Computed values

spinel CuRh2S4 [Fd-3m] by DFT (LDA) (remark: doubtful: it includes the strain energy of another functional's geometry) -> formation energy -0.60 eV per atom
NiPt2TiSi4 [Pm], Si-site Al (site 3 of 4), doped with 25% aluminum by DFT-PBE -> lattice constant a 5.456 Å, lattice constant b 3.574 Å, lattice constant c 6.156 Å, mean distance from the doped site to its 8 nearest neighbours 2.596 Å, change in volume per atom 1.422 %